Simulation summary

According to r2SCAN+rVV10, Y<sub>2</sub>Te<sub>5</sub>O<sub>13</sub> (P-1, #2) has an elastic constant (C11) of 144 GPa, an elastic constant (C12) of 23.5 GPa, an elastic constant (C13) of 16.2 GPa, an elastic constant (C22) of 96.6 GPa, an elastic constant (C23) of 17.5 GPa and an elastic constant (C33) of 80.3 GPa.
At the r2SCAN+rVV10 level, LiBiIn2Cl6 (P21/c) shows a quadrupole coupling size (Bi) of 20.1 MHz, a highest NQR line (Bi) of 3.31 MHz, a field gradient Vzz (In) of -1.40 ×10²¹ V/m², a field gradient's asymmetry (In) of 0.84, a quadrupole coupling size (In) of 26.1 MHz and a highest NQR line (In) of 4.09 MHz.
According to HSE06, AgCu<sub>2</sub>ZrCl<sub>8</sub> (P-1, #2) has a theoretical band gap of 1.04 eV.
According to r²SCAN, ZrAgInSn (Pmmm, #47) has an electrons per atom (filled shells, In 5p) of 2.2, a band centre from the Fermi level (filled shells, In 5p) of -3.62 eV, an electrons per atom (filled shells, Sn 5s) of 1.4, a band centre from the Fermi level (filled shells, Sn 5s) of -8.01 eV, an electrons per atom (filled shells, Sn 5p) of 2.8 and a band centre from the Fermi level (filled shells, Sn 5p) of -3.60 eV.
According to r²SCAN, IrZnB (P2<sub>1</sub>/m, #11) has a states at the Fermi level of 0.31 per eV per atom.
At the r2SCAN+U level, TiWO<sub>4</sub> (P2/m, #10) shows an electron effective mass of 2.80 electron masses.
According to r2SCAN+U+rVV10, PbV<sub>2</sub>Cl<sub>6</sub> (P-31m, #162) has an electron effective mass of 1.30 electron masses.
According to r2SCAN+rVV10 shifted to the HSE06 gap, C<sub>8</sub>H<sub>9</sub>BO<sub>5</sub> (P-1, #2) has an onset of direct absorption at 1 per μm of 4.29 eV, a theoretical onset above band gap of 0.04 eV, an onset of direct absorption at 10 per μm of 4.31 eV, a direct absorption at 589 nm of 0.00 per μm and an efficiency of an ideal solar cell 0.5 μm thick by direct absorption of 0.0 %.
According to r²SCAN, Ag<sub>9</sub>Ga<sub>2</sub>Sn (P4/mmm, #123) has a colour CIELAB (L*) of 93, a colour CIELAB (a*) of -3, a colour CIELAB (b*) of 22 and a colour CIELAB (C*) of 22.
According to r²SCAN, La<sub>2</sub>Pt<sub>3</sub>CuGe<sub>4</sub> (P-4m2, #115) has an absorption of a small sphere in water (400 to 700 nm) of 20 μm²/μm³ and an absorption of a small sphere in water (700 to 1350 nm) of 7.2 μm²/μm³.
At the r²SCAN level, NaBaBO<sub>3</sub> (C2/m, #12) shows a mean Bader basin volume (Na) of 8.0 Å³, a mean Bader basin volume (Ba) of 23.1 Å³, a mean Bader basin volume (B) of 1.6 Å³ and a mean Bader basin volume (O) of 16.0 Å³.
According to r²SCAN, LaOsGeSi (P2<sub>1</sub>/m, #11) has an absorption of a small sphere in water (400 to 700 nm) of 12 μm²/μm³ and an absorption of a small sphere in water (700 to 1350 nm) of 6.1 μm²/μm³.
At the r2SCAN+U level, Fe3Cr2Si3O12 (Cc) shows a formation energy of -2.43 eV per atom.
At the r²SCAN level, Pd<sub>2</sub>Te (I4/mmm, #139) shows a volume of 17.9 Å³ per atom.
According to r²SCAN, V<sub>2</sub>Fe<sub>3</sub>Al<sub>3</sub> (Immm, #71) has a magnetic moment of 0.00 μB per atom.
According to r2SCAN+rVV10, K<sub>2</sub>SBr<sub>6</sub> (Fm-3m, #225) has a theoretical band gap of 1.38 eV.
According to r²SCAN, Sr5(BO3)3F (Pnma) has an electron density of states mass of 0.54 m_e, an effective density of conduction states at 300 K of 1e+19 per cm³, a distance to the next conduction band of 0.48 eV, a hole mass of 14 m_e, a hole density of states mass of 13 m_e and an effective density of valence states at 300 K of 1.2e+21 per cm³.
At the r²SCAN level, Sr<sub>2</sub>RhCu<sub>3</sub>Sb<sub>4</sub> (P-4m2, #115) shows a unscreened plasma energy of free electrons of 3.84 eV, a least unscreened plasma energy over polarisations of 2.24 eV, a lowest plasmon of 13.49 eV, a plasmonic quality −ε1/ε2 at 633 nm of 0.45, a sunlight absorbed by an opaque piece of 41 % and a daylight through a 10 nm film of 48 %.
At the r2SCAN+U level, KCaCrF<sub>6</sub> (P-31c, #163) shows a formation energy of -3.46 eV per atom.
At the r2SCAN+rVV10 shifted to the HSE06 gap level, Ca<sub>3</sub>BiP (Pm-3m, #221) shows a direct absorption at 589 nm of 28 per μm and an efficiency of an ideal solar cell 0.5 μm thick by direct absorption of 18.8 %.
According to r²SCAN, Mo5Pt4 (I4/mmm) has a states at the Fermi level of 0.75 per eV per atom.
At the r²SCAN level, Ti<sub>2</sub>CoGa<sub>3</sub> (P6<sub>3</sub>/mmc, #194) shows a mean Bader charge (Ti) of 1.18 e, a mean Bader charge (Co) of -0.71 e and a mean Bader charge (Ga) of -0.55 e.
According to r2SCAN+rVV10 shifted to the HSE06 gap, SnO (Cmce) has a theoretical onset above band gap of 0.41 eV, an onset of direct absorption at 10 per μm of 2.73 eV, a direct absorption at 589 nm of 0.00 per μm and an efficiency of an ideal solar cell 0.5 μm thick by direct absorption of 10.0 %.
According to r2SCAN shifted to the HSE06 gap, BaIrO<sub>5</sub> (P-1, #2) has a refractive index at 589 nm (at 21° from a) of 2.77, a refractive index at 589 nm (at 33° from b) of 3.25 and a refractive index at 589 nm (at 36° from c) of 4.87.